## MnAl [Pm-3m], -0.75% uniaxial strain along [111]
DFT-r2SCAN results
remark: doubtful
V/N: 14 Å^3/atom